DFT results

At the PBEsol+U level, the SrCoAsO6 (11-20) surface (P312) (thickness t = 9.7 Å) shows a net magnetic moment of 0.22 μB/atom.